First-principles data

rigid-ion Morse (force field) gives MgAl2SnO6 (space group R3) a volume of 9.8 Å³ per atom.
hybrid DFT (HSE06) predicts that L12 Fe3Ga (space group Pm-3m) ((001) biaxial strain, ε∥ = +2%, ε⊥ = 0) has a calculated band gap of 0.00 eV.
DFT (PBEsol) predicts that Mg1 Pb4 Se4 Te1 (space group Imm2) (lattice parameters set to Hg4MgSe4Te values) (remark: without LO-TO splitting) has a highest zone-center phonon of 438 cm⁻¹.
DFT (r2SCAN) gives Cu2 Ga1 In1 Te4 (space group I-42m) (remark: without LO-TO splitting) a highest zone-center phonon of 214 cm⁻¹.
SevenNet-0 (machine-learned potential) predicts that Co5 Hf1 (space group Cmmm) has a lowest optical phonon at the zone centre (negative if imaginary) of 96.26 cm⁻¹.
DFT (PBEsol) predicts that As1 Ba1 O8 P1 Zr1 (space group Cm) ((001) biaxial strain, ε∥ = -2.4%, ε⊥ = 0) (remark: without LO-TO splitting) has a highest zone-center phonon of 1138 cm⁻¹.
DFT (PBEsol) gives B2 P1 Sb1 (space group R3m) (+1.5% uniaxial strain parallel to [0001]) an energy relative to the unstrained cell of 3.072 meV/atom and a uniaxial stress, positive in tension of 4.492 GPa.
hybrid DFT (HSE06) gives Be1 Te2 Zn1 (space group P-4m2) (+0.75% uniaxial strain parallel to [001]) a calculated smallest direct gap of 2.861 eV.